First-principles data

## amorphous In-Ga-Zn oxide (In:Ga:Zn = 1:2:1), Zn atom (bonded to 5 O; 3.47 Å from the defect) at an O vacancy (charge +2; the missing O was bonded to 2 Ga and 1 Zn; nearest metals Zn at 2.2 Å, Ga at 2.3 Å, Ga at 2.6 Å, Zn at 3.3 Å and Zn at 3.5 Å)
HSE06 on r2SCAN geometries results
remark: such values missed their lab check; a learned potential made the glass
quadrupole coupling C_Q of ⁶⁷Zn: 16.0 MHz

## gaseous SiH2(C2H4), name: (ethylene)dihydridosilicon
binary-encounter-Bethe (BEB) theory on Hartree-Fock orbitals with an ωB97M-V threshold results
remark: not checked against measurements
total electron-impact ionization cross section at 70 eV: 9.36 Å²
total electron-impact ionization cross section at 100 eV: 8.89 Å²
total electron-impact ionization cross section at 200 eV: 6.79 Å²
total electron-impact ionization cross section at 500 eV: 3.86 Å²
total electron-impact ionization cross section at 1000 eV: 2.31 Å²

## β-Si<sub>3</sub>N<sub>4</sub>, vacancy–phosphorus complex (V<sub>N</sub>–P<sub>Si</sub>), charge -3, spin 1/2, on the N site with 3 Si at a mean 1.74 Å, about Cs symmetry, nucleus: Si with 4 N at 1.72 to 1.74 Å, 4.52 Å from the atom with the most spin, mean of 2 alike
DD-PBE0 on HSE06 geometries results
remark: its atoms moved far from the named sites
net spin on the atom (in its Voronoi cell): 0.005 electrons

## InGaZnO<sub>4</sub> in P2/m, monoclinic, zinc–nitrogen complex (Zn<sub>Ga</sub>–N<sub>O</sub>), Ga and Zn ordered in rows, charge +1, spin 1/2, on the O site with 2 Ga and 2 Zn at a mean 1.99 Å, about Cs symmetry, nucleus: Ga with 3 O at 1.84 Å and 1 N at 1.88 Å, 1.88 Å from the atom with the most spin
HSE06 results
remark: this charge is never the stable one
quadrupole coupling eQVzz/h of ⁶⁹Ga: 16.1 MHz
field-gradient asymmetry η: 0.13
net spin on the atom (in its Voronoi cell): 0.001 electrons
net s spin on the atom (in its PAW sphere): -0.004 electrons
net p spin on the atom (in its PAW sphere): -0.005 electrons
net d spin on the atom (in its PAW sphere): 0.005 electrons

## gaseous CF2BrI, name: bromodifluoroiodomethane
ωB97M-V//ωB97X-D3(BJ) results
change in the cation's energy on relaxing from the neutral's geometry: -0.29 eV
change in the anion's energy on relaxing from the neutral's geometry: -1.12 eV

## elementary step Ti(N(CH<sub>3</sub>)<sub>2</sub>)2Cl<sub>2</sub>* + AlI<sub>2</sub>* → Ti(N(CH<sub>3</sub>)<sub>2</sub>)2Cl* + AlClI<sub>2</sub>* over the Al-terminated (110) surface of γ-TiAl
harmonic transition-state theory on r2SCAN+rVV10//rev-vdW-DF2 results
remark: the same calculation in rev-vdW-DF2 missed its lab check on barriers; the slab's lower magnetic state isn't used
log10 of the backward rate constant in s⁻¹ (300 °C, per site at unit coverages): 8.7

## AlN(10-10)-supported Sb_4 cluster (bare support), putative global minimum, unreacted with the surface
rev-vdW-DF2 results
remark: the same calculation in r2SCAN+rVV10 missed its lab check
binding energy per atom against isolated adatoms (positive if bound): 0.93 eV
energy to detach one atom as an isolated adatom: 1.55 eV
binding energy per atom against free atoms (positive if bound): 3.31 eV
energy to split into adsorbed clusters of 2 and 2 atoms: 0.66 eV

## gas-phase fragmentation [AuCl(C<sub>2</sub>H<sub>4</sub>)]⁺ → [AuCl]⁺ + C<sub>2</sub>H<sub>4</sub>
ωB97M-V//ωB97X-D3(BJ) results
remark: not checked against measurements
dissociation energy at 0 K: 2.63 eV

## the gas-phase ion-pair formation e⁻ + WF3Cl3 → WF3Cl2⁺ + Cl⁻ + e⁻
B2GP-PLYP-D3(BJ)//ωB97X-D3(BJ) results
remark: not checked against measurements
thermochemical threshold energy at 0 K: 7.88 eV

## amorphous multicomponent oxide with In, Ga and Zn cations in a mole ratio of 5:1:3, O atom (neighbours Ga at 1.81 Å (which has 4 O), Zn at 1.94 Å (4 O), In at 2.27 Å (5 O); 2.98 Å from the defect) at an O vacancy (charge +1; the missing O was bonded to 4 In; nearest metals In at 2.0 Å, In at 2.0 Å, In at 2.3 Å, In at 3.6 Å and In at 3.7 Å)
r²SCAN results
remark: a learned potential made the glass; it may ionize in a larger cell; this form is never the stable one in HSE06
net s spin on the atom (in its PAW sphere): 0.006 electrons
net p spin on the atom (in its PAW sphere): 0.043 electrons

## β-Ga<sub>2</sub>O<sub>3</sub> in C2/m, monoclinic, iron-for-gallium substitution (Fe<sub>Ga</sub>), 4i site, CN = 6 (O), mean d = 2.00 Å
r²SCAN results
unpaired electrons (charge +2): 3
unpaired electrons (charge 0): 5
unpaired electrons (charge -1): 4
local moment on the Fe atom (charge +2, in its PAW sphere): 2.52 μB
local moment on the Fe atom (charge 0, in its PAW sphere): 4.14 μB
local moment on the Fe atom (charge -1, in its PAW sphere): 3.62 μB

## wurtzite Al<sub>0.67</sub>Sc<sub>0.33</sub>N alloyed with Y at 16.7% of the cation sites, zero stress, single Al<sub>24</sub>Sc<sub>16</sub>Y<sub>8</sub>N<sub>48</sub> SQS, lowest-energy unconstrained switching path found, 48 f.u. reversed
PBEsol results
remark: not checked against measurements
switching barrier: 38.9 meV per formula unit

## α-cristobalite SiO2(101) with 4.9 single silanols per nm², Hf atom (in a molecule with no bond to the surface; bonded to O and 11 C) of intact adsorbed Hf(MeCp)2Me(OMe), coverage 0.61 per nm²
r2SCAN+rVV10 results
bond length Hf-O: 2.01 Å
shortest bond length Hf-C: 2.25 Å
longest bond length Hf-C: 2.59 Å
height above the adsorbate-free surface's top heavy atom: 2.9 Å

## gas-phase electron-impact dissociative ionization TaF<sub>3</sub>(NH<sub>2</sub>) + e⁻ → NH<sub>2</sub>⁺ + TaF<sub>3</sub> + 2e⁻
ωB97M-V//ωB97X-D3(BJ) results
remark: not checked against measurements
thermochemical threshold energy at 0 K: 14.77 eV

## gas-phase reaction Sn(iPr-fmd)2 → Sn(iPr-fmd) + iPr-fmd, iPr-fmd: N,N'-diisopropylformamidinato
ωB97M(2)//PBE0-D3(BJ) results
remark: not checked against measurements
bond dissociation enthalpy at 298 K: 315.9 kJ/mol

## single rhodium adatom on rhodium (111) with lead on a quarter of the top-layer lattice sites
RPBE results
remark: the same calculation in r2SCAN+rVV10 missed its lab check on metal adatoms; the added element's arrangement is assumed
adsorption energy from the free atom (negative if bound): -3.547 eV

## wurtzite GaN alloyed with Sb at 25% of the cation sites, unstressed, disorder represented by a single Ga<sub>36</sub>Sb<sub>12</sub>N<sub>48</sub> quasirandom cell
PBEsol results
remark: not checked against measurements; the gap is narrow, which makes responses unsure
longitudinal sound speed along c at open circuit: 6.41 km/s

## one Mo atom on free-standing monolayer 1H-WS2 with a vacancy of one W and all its six S neighbours, where it lands, in a periodic sheet of 74 atoms
HSE06+rVV10 on r2SCAN+rVV10 geometries results
highest filled level relative to the vacuum (on the atom's side): -5.90 eV
lowest empty level relative to the vacuum (on the atom's side): -5.19 eV

## S substituting for Rh at the Σ3 (111)[1-10] symmetric tilt grain boundary in CsCl-type RhAl, one solute atom per 0.61 nm²
r²SCAN results
remark: not checked against measurements; the solute relaxes over 1 Å off that site
segregation energy from a substitutional site in bulk RhAl (negative if bound) (most stable site): -1.87 eV

## the reaction Ru(cymene)(chd)* → Ru(cyclo[C(C(CH3)2)CHCHC(CH3)CHCH])(chd)* + H* on Ru(0001), chd: 1,3-cyclohexadiene, cymene: p-cymene
RPBE//rev-vdW-DF2 results
remark: the reactant is unbound in this method, so this means little
activation barrier from the adsorbed reactant: 0.44 eV

## fluorinated monoclinic HfO2(-111), with 18.3 F per nm², ligand transfer F* + AlCl(CH3)2 → Cl* + AlF(CH3)2, which hands Cl to a top Hf atom (originally bonded to 5 F and 3 O), 1.31 nm² cell
ωB97M-V//r2SCAN+rVV10 results
remark: not checked against measurements; the starting site has a lower form; the surface is metastable, as it has a lower form
adsorption energy before reaction (negative if bound): -1.50 eV
reaction energy (from the separated reactants to the adsorbed products, before desorption): -1.09 eV

## wurtzite AlN with 16.7% Ca and 16.7% Si on the cation sublattice, fully relaxed, single Al<sub>32</sub>Ca<sub>8</sub>Si<sub>8</sub>N<sub>48</sub> SQS, single domain
r2SCAN+rVV10 results
clamped-ion elastic constant C33: 429 GPa

## aniline adsorbed on bare monoclinic ZrO2(-111), undissociated, 0.75 molecules/nm²
ωB97M-V//r2SCAN+rVV10 results
adsorption energy (negative if bound): -1.86 eV

## the gas-phase dissociative ionization e⁻ + AuF3 → AuF2⁺ + F + 2 e⁻
B2GP-PLYP-D3(BJ)//ωB97X-D3(BJ) results
remark: not checked against measurements
thermochemical threshold energy at 0 K: 13.77 eV